DFT results

1. amorphous InGaZnO4 (cooled at 3 K/ps), In atom (bonded to 5 O at 2.10 to 2.27 Å), defect-free, quenched sample 5: LAK on r2SCAN geometries (remark: such values missed their lab check, which had only other elements; a learned potential made the glass; the sign means little, as η is near 1) quadrupole coupling C_Q of ¹¹⁵In 127 MHz
2. amorphous In-Ga-Zn oxide (In:Ga:Zn = 4:1:1), In atom (bonded to 5 O; to 6 O without the defect; 2.28 Å from the defect) at an O vacancy (charge +2; the missing O was bonded to 4 In; nearest metals In at 2.3 Å, In at 2.3 Å, In at 2.5 Å, In at 2.6 Å and Ga at 3.7 Å): r²SCAN (remark: such values missed their lab check, which had only other elements; a learned potential made the glass) quadrupole coupling C_Q of ¹¹⁵In 173 MHz, field-gradient asymmetry η 0.52
3. amorphous In₂O₃, In atom (with a share of the trapped electrons; neighbours O at 2.08, 2.12, 2.31 and 2.39 Å; nearest metal In at 2.80 Å; 1.97 Å from the defect) at an O vacancy (charge 0; the missing O was bonded to 4 In; nearest metals In at 1.8 Å, In at 2.0 Å, In at 2.6 Å, In at 3.0 Å and In at 3.7 Å): HSE06 on r2SCAN geometries (remark: such values missed their lab check, which had only other elements; a learned potential made the glass; it may ionize in a larger cell) quadrupole coupling C_Q of ¹¹⁵In 317 MHz, field-gradient asymmetry η 0.39
4. a-In–Ga–Zn–O with cation ratio In:Ga:Zn = 10:1:1, In atom (bonded to 6 O at 2.07 to 2.43 Å), pristine structure from quench run 3: HSE06 on r2SCAN geometries (remark: such values missed their lab check, which had only other elements; a learned potential made the glass) quadrupole coupling C_Q of ¹¹⁵In -210 MHz
5. amorphous In-Ga-Zn oxide (In:Ga:Zn = 3:1:2), In atom (bonded to 5 O at 2.14 to 2.24 Å), defect-free, quenched sample 1: r²SCAN (remark: such values missed their lab check, which had only other elements; a learned potential made the glass) quadrupole coupling C_Q of ¹¹⁵In 221 MHz, field-gradient asymmetry η 0.18
6. amorphous ternary oxide containing indium and gallium in a mole ratio of 1 to 1, In atom (bonded to 7 O; to 6 O without the defect; 3.91 Å from the defect) at an O vacancy (charge +2; the missing O was bonded to 3 In and 1 Ga; nearest metals Ga at 2.0 Å, In at 2.3 Å, In at 2.5 Å, In at 2.7 Å and In at 3.3 Å): LAK on r2SCAN geometries (remark: such values missed their lab check, which had only other elements; a learned potential made the glass) quadrupole coupling C_Q of ¹¹⁵In -186 MHz
7. amorphous ternary oxide containing indium and zinc in a mole ratio of 2 to 1, In atom (bonded to 5 O; to 6 O without the defect; 3.30 Å from the defect) at interstitial H (charge -1; as H on metal; nearest metals Zn at 1.7 Å, In at 2.0 Å, Zn at 2.7 Å, In at 2.8 Å and In at 3.2 Å): HSE06 on r2SCAN geometries (remark: such values missed their lab check, which had only other elements; a learned potential made the glass; usually not the lowest form at this charge; the sign means little, as η is near 1) quadrupole coupling C_Q of ¹¹⁵In -173 MHz
8. amorphous ternary oxide containing indium and gallium in a mole ratio of 2 to 1, In atom (bonded to 6 O; 3.63 Å from the defect) at interstitial H (charge +1; as a hydroxyl; nearest metals Ga at 2.4 Å, In at 2.4 Å, Ga at 2.6 Å, Ga at 2.6 Å and In at 2.8 Å): LAK on r2SCAN geometries (remark: such values missed their lab check, which had only other elements; a learned potential made the glass; includes a lasting rearrangement of the glass) quadrupole coupling C_Q of ¹¹⁵In 191 MHz
9. a-In–Ga–Zn–O with cation ratio In:Ga:Zn = 2:1:1, In atom (bonded to 6 O; 2.69 Å from the defect) at interstitial H (charge -1; as a hydroxyl; nearest metals In at 2.6 Å, In at 2.7 Å, Zn at 2.8 Å, Ga at 2.8 Å and Zn at 3.2 Å): HSE06 on r2SCAN geometries (remark: such values missed their lab check, which had only other elements; a learned potential made the glass; it may ionize in a larger cell; metals trap two of the electrons, and in HSE06 such forms are almost never as stable as charge +1) quadrupole coupling C_Q of ¹¹⁵In 301 MHz
10. a-In–Ga–Zn–O with cation ratio In:Ga:Zn = 3:2:1, In atom (bonded to 6 O at 2.07 to 2.41 Å), pristine structure from quench run 2: LAK on r2SCAN geometries (remark: such values missed their lab check, which had only other elements; a learned potential made the glass) quadrupole coupling C_Q of ¹¹⁵In 268 MHz
11. amorphous In-Ga-Zn oxide (In:Ga:Zn = 4:2:3), In atom (bonded to 5 O; 3.19 Å from the defect) at an O vacancy holding one H (charge +1; as H on metal; the missing O was bonded to 2 In and 1 Ga; nearest metals Ga at 1.7 Å, In at 2.2 Å, In at 2.3 Å, Zn at 2.7 Å and Zn at 3.5 Å): r²SCAN (remark: such values missed their lab check, which had only other elements; a learned potential made the glass) quadrupole coupling C_Q of ¹¹⁵In 210 MHz, field-gradient asymmetry η 0.38
12. a-In–Ga–Zn–O with cation ratio In:Ga:Zn = 5:1:6, In atom (bonded to 4 O; 2.84 Å from the defect) at interstitial H (charge +1; as a hydroxyl; nearest metals Zn at 2.5 Å, Zn at 2.6 Å, In at 2.6 Å, In at 2.6 Å and In at 2.8 Å): LAK on r2SCAN geometries (remark: such values missed their lab check, which had only other elements; a learned potential made the glass; the sign means little, as η is near 1) quadrupole coupling C_Q of ¹¹⁵In 184 MHz
13. a-In–Ga–Zn–O with cation ratio In:Ga:Zn = 3:1:1, In atom (bonded to 5 O; to 6 O without the defect; 3.86 Å from the defect) at an O vacancy (charge 0; the missing O was bonded to 3 In and 1 Ga; nearest metals Ga at 1.6 Å, In at 1.8 Å, In at 2.4 Å, In at 2.7 Å and In at 3.4 Å): HSE06 on r2SCAN geometries (remark: such values missed their lab check, which had only other elements; a learned potential made the glass) quadrupole coupling C_Q of ¹¹⁵In 268 MHz
14. amorphous ternary oxide containing indium and zinc in a mole ratio of 1 to 1, In atom (bonded to 6 O at 2.14 to 2.44 Å), pristine structure from quench run 2: r2SCAN with semicore states (remark: such values missed their lab check, which had only other elements; a learned potential made the glass; the sign means little, as η is near 1) quadrupole coupling C_Q of ¹¹⁵In -200 MHz
15. a-In–Ga–Zn–O with cation ratio In:Ga:Zn = 1:1:4, In atom (bonded to 6 O; 3.97 Å from the defect) at interstitial H (charge -1; as a hydroxyl; nearest metals Ga at 2.5 Å, Zn at 2.7 Å, In at 2.8 Å, Ga at 3.4 Å and Zn at 3.6 Å): LAK on r2SCAN geometries (remark: such values missed their lab check, which had only other elements; a learned potential made the glass; metals trap two of the electrons, and in HSE06 such forms are almost never as stable as charge +1; includes a lasting rearrangement of the glass) quadrupole coupling C_Q of ¹¹⁵In 65 MHz
16. a-In–Ga–Zn–O with cation ratio In:Ga:Zn = 5:1:3, In atom (bonded to 5 O at 2.05 to 2.32 Å), pristine structure from quench run 1: r2SCAN with semicore states (remark: such values missed their lab check, which had only other elements; a learned potential made the glass) quadrupole coupling C_Q of ¹¹⁵In 337 MHz
17. amorphous ternary oxide containing indium and zinc in a mole ratio of 5 to 1, In atom (with a share of the trapped electrons; neighbours O at 2.13, 2.25, 2.26 and 2.40 Å; nearest metal In at 2.89 Å; 1.94 Å from the defect) at an O vacancy holding one H (charge -1; as H on metal; the missing O was bonded to 3 In; nearest metals In at 1.9 Å, In at 2.0 Å, In at 2.4 Å, In at 2.7 Å and Zn at 4.0 Å): r²SCAN (remark: such values missed their lab check, which had only other elements; a learned potential made the glass; the structure isn't a minimum in HSE06; it may ionize in a larger cell; metals trap two of the electrons, and in HSE06 such forms are almost never as stable as charge +1) quadrupole coupling C_Q of ¹¹⁵In -221 MHz, field-gradient asymmetry η 0.81
18. a-In–Ga–Zn–O with cation ratio In:Ga:Zn = 2:2:1, In atom (bonded to 5 O at 2.04 to 2.33 Å), pristine structure from quench run 6: r2SCAN with semicore states (remark: such values missed their lab check, which had only other elements; a learned potential made the glass) quadrupole coupling C_Q of ¹¹⁵In -257 MHz
19. a-In–Ga–Zn–O with cation ratio In:Ga:Zn = 1:1:2, In atom (bonded to 6 O at 2.15 to 2.54 Å), pristine structure from quench run 6: LAK on r2SCAN geometries (remark: such values missed their lab check, which had only other elements; a learned potential made the glass) quadrupole coupling C_Q of ¹¹⁵In 190 MHz
20. amorphous In-Ga-Zn oxide (In:Ga:Zn = 2:1:3), In atom (bonded to 5 O and 1 H; to 6 O without the defect; 1.88 Å from the defect) at an O vacancy holding two H (charge +2; as one H on metal and a hydroxyl; the missing O was bonded to 1 In and 3 Zn; nearest metals Zn at 1.7 Å, Zn at 2.2 Å, Zn at 2.2 Å, In at 2.5 Å and Zn at 3.0 Å): r²SCAN (remark: such values missed their lab check, which had only other elements; a learned potential made the glass) quadrupole coupling C_Q of ¹¹⁵In -75 MHz, field-gradient asymmetry η 0.83
21. amorphous ternary oxide containing indium and zinc in a mole ratio of 1 to 3, In atom (with a share of the trapped electrons; neighbours O at 2.20, 2.28, 2.29 and 2.31 Å; nearest metal Zn at 2.73 Å; 1.7 Å from the defect) at an O vacancy holding one H (charge -1; as H on metal; the missing O was bonded to 3 In and 1 Zn; nearest metals In at 1.7 Å, Zn at 2.0 Å, Zn at 2.2 Å, Zn at 2.7 Å and Zn at 3.0 Å): r²SCAN (remark: such values missed their lab check, which had only other elements; a learned potential made the glass; it may ionize in a larger cell; metals trap two of the electrons, and in HSE06 such forms are almost never as stable as charge +1) quadrupole coupling C_Q of ¹¹⁵In -203 MHz, field-gradient asymmetry η 0.54